- low-density amorphous InGaZnO4 (5.24 g/cm³), Zn atom (bonded to 4 O at 1.88 to 2.43 Å), defect-free, quenched sample 3: HSE06 on r2SCAN geometries (remark: such values missed their lab check; a learned potential made the glass) nuclear quadrupole coupling constant C_Q of ⁶⁷Zn 42.2 MHz